Calculated properties

Within LAK on r2SCAN geometries, a Zn atom (neighbours O at 1.91, 1.94, 1.98 and 2.00 Å; nearest metal Zn at 2.92 Å; 4.99 Å from the defect) at an O vacancy (charge +1; the missing O was bonded to 2 Ga and 1 Zn; nearest metals Ga at 1.8 Å, Zn at 2.2 Å, Ga at 2.9 Å, Zn at 2.9 Å and Ga at 3.2 Å) in a-Ga-Zn-O (cation ratio Ga:Zn = 1:1) (remark: not checked against measurements; a learned potential made the glass; the isotropic part lacks core polarization; this form is never the stable one in HSE06) is found to have an isotropic ⁶⁷Zn hyperfine coupling of 12.4 MHz, a principal ⁶⁷Zn hyperfine value (smallest in size) of 11.0 MHz, a principal ⁶⁷Zn hyperfine value (middle in size) of 11.5 MHz and a principal ⁶⁷Zn hyperfine value (largest in size) of 14.7 MHz. Within HSE06 on r2SCAN geometries, a Zn atom (neighbours O at 1.89, 1.98 and 2.00 Å; nearest metal Ga at 2.78 Å; 2.04 Å from the defect) at an O vacancy (charge +1; the missing O was bonded to 1 Ga and 2 Zn; nearest metals Ga at 1.5 Å, Zn at 2.0 Å, Zn at 2.0 Å, Ga at 2.9 Å and Ga at 3.0 Å) in a-InGaZnO4 cooled at a rate of 3 × 10¹² K/s (remark: not checked against measurements; a learned potential made the glass; the isotropic part lacks core polarization; this form is never the stable one in HSE06) is found to have an isotropic ⁶⁷Zn hyperfine coupling of 86.0 MHz, a principal ⁶⁷Zn hyperfine value (smallest in size) of 78.0 MHz, a principal ⁶⁷Zn hyperfine value (middle in size) of 80.0 MHz and a principal ⁶⁷Zn hyperfine value (largest in size) of 100 MHz. A Zn atom (neighbours O at 2.00, 2.01 and 2.03 Å; nearest metal Zn at 2.83 Å; 2.19 Å from the defect) at an O vacancy holding one H (charge 0; as H on metal; the missing O was bonded to 1 Ga and 3 Zn; nearest metals Zn at 1.8 Å, Ga at 1.9 Å, Zn at 2.2 Å, Zn at 2.7 Å and Zn at 3.5 Å) in amorphous In-Ga-Zn oxide (In:Ga:Zn = 1:3:6) was studied in LAK on r2SCAN geometries (remark: not checked against measurements; a learned potential made the glass; it may ionize in a larger cell; the isotropic part lacks core polarization; this form is never the stable one in HSE06), where its isotropic ⁶⁷Zn hyperfine coupling equals 128 MHz, its principal ⁶⁷Zn hyperfine value (smallest in size) equals 122 MHz, its principal ⁶⁷Zn hyperfine value (middle in size) equals 124 MHz and its principal ⁶⁷Zn hyperfine value (largest in size) equals 138 MHz. Within DFT (r2SCAN), a Zn atom (neighbours O at 1.95, 1.97, 1.98 and 2.10 Å; nearest metal Zn at 2.69 Å; 5.27 Å from the defect) at an O vacancy (charge +1; the missing O was bonded to 4 Zn; nearest metals Zn at 1.8 Å, Zn at 1.9 Å, Zn at 2.4 Å, Zn at 3.0 Å and Zn at 3.1 Å) in a-Ga-Zn-O (cation ratio Ga:Zn = 1:5) (remark: not checked against measurements; a learned potential made the glass; the isotropic part lacks core polarization; this form is never the stable one in HSE06) is found to have an isotropic ⁶⁷Zn hyperfine coupling of 10.4 MHz, a principal ⁶⁷Zn hyperfine value (smallest in size) of 9.8 MHz, a principal ⁶⁷Zn hyperfine value (middle in size) of 10.1 MHz and a principal ⁶⁷Zn hyperfine value (largest in size) of 11.5 MHz. A Zn atom (neighbours O at 1.92, 1.94 and 1.98 Å; H at 1.68 Å; nearest metal Zn at 2.80 Å; 1.68 Å from the defect) at an O vacancy holding two H (charge +1; as two H on metals; the missing O was bonded to 1 In and 3 Zn; nearest metals Zn at 1.9 Å, Zn at 2.1 Å, Zn at 2.2 Å, In at 2.4 Å and Zn at 3.0 Å) in a-In-Zn-O (cation ratio In:Zn = 1:3) was studied in LAK on r2SCAN geometries (remark: a learned potential made the glass; the structure isn't a minimum in HSE06; the isotropic part lacks core polarization; this form is never the stable one in HSE06), where its isotropic ⁶⁷Zn hyperfine coupling equals -4.9 MHz, its principal ⁶⁷Zn hyperfine value (smallest in size) equals 11.3 MHz, its principal ⁶⁷Zn hyperfine value (middle in size) equals -12.2 MHz and its principal ⁶⁷Zn hyperfine value (largest in size) equals -13.8 MHz.